First-principles data

Within GGA-PBEsol, BaSc4Si3 (space group P4/mmm) is found to have a computed VBM–CBM gap of 0.00 eV. Experiment gives unstrained Ni3Al (Cu3Au type, Pm-3m) a band gap of 0 eV (a metal, no gap). gamma′-Ni3Al (space group Pm-3m) (+2.4% axial strain in the [001] direction) was studied in GGA-PBEsol, where its computed VBM–CBM gap equals 0.00 eV. Y2WN2O2 (space group P-6m2) (under an applied pressure of 2.5 GPa) was studied in r²SCAN, where its computed VBM–CBM gap equals 0.00 eV. cubic YSn3 (-2.4% axial strain in the [111] direction) was studied in GGA-PBEsol, where its computed VBM–CBM gap equals 0.00 eV. TiSi2O6 (space group C222) was studied in HSE, where its computed VBM–CBM gap equals 5.86 eV. Within GGA-PBE, Hf2ZrSSe5 (space group P3m1) ((0001) in-plane biaxial strain of +1.5%) is found to have a computed VBM–CBM gap of 0.34 eV. Within HSE, TiSn3S8 (space group R-3m) (+3% uniaxial strain along [11-20], other dimensions held) is found to have a computed VBM–CBM gap of 1.21 eV. Within HSE, NaLiCu2Se2 (space group P4mm) is found to have a computed VBM–CBM gap of 1.53 eV. Al5PAs2Sb2 (space group Cm) (+2.4% axial strain in the [001] direction) was studied in HSE06@PBE, where its computed VBM–CBM gap equals 1.51 eV. Within GGA-PBE, In4Sb3P (space group P-43m) (fixed In4Sb3As cell) is found to have a computed VBM–CBM gap of 0.00 eV. Within HSEsol, In2NAs (space group P-4m2) (under an applied pressure of 4 GPa) is found to have a computed VBM–CBM gap of 0.00 eV. In experiments on unstrained BaTiO3 (Pm-3m), the band gap is 3.41 eV (thermal gap from high-temperature equilibrium conductivity (above 600 C), conductivity minimum vs PO2). Within GW (G₀W₀@PBE), BaTiO3 (space group Pm-3m) (fixed SrTiO3 cell) is found to have a computed VBM–CBM gap of 3.21 eV. When unstrained Cu2ZnSnSe4 (I-4) is measured, the band gap is 1.05 eV (single crystal, electrolyte electroreflectance). kesterite-type Cu2ZnSnSe4 (-2.25% axial strain in the [001] direction) was studied in GGA-PBEsol, where its computed VBM–CBM gap equals 0.00 eV. Within GGA-PBE, AuSbTe2 (space group R3m) (-1.5% biaxial strain in the (11-20) plane) is found to have a computed VBM–CBM gap of 0.00 eV. Within HSE06@PBE, MgCd2ZnO4 (space group Pm) (+1.6% biaxial strain in the (100) plane, other dimensions held) is found to have a computed VBM–CBM gap of 1.96 eV. In4Al4P4Sb3As (space group R3m) ((0001) in-plane biaxial strain of +1%) was studied in HSE06@PBE, where its computed VBM–CBM gap equals 0.73 eV.